Crystal & Symmetry & Case & Theory & Remark & on-site spring constant k$_{min}$ of lead in the most compliant direction [eV/Å²] & on-site force constant of Pb along the intermediate principal axis [eV/Å²] & on-site force constant of Pb along the stiffest direction [eV/Å²] \\
\hline
4H-SiC & P63mc & Pb on C's site, 4H polytype, hexagonal (h) C site, neutral & GGA-PBEsol & from a small supercell, whose images affect the defect strongly & 23.5 & 24.4 & 24.4 \\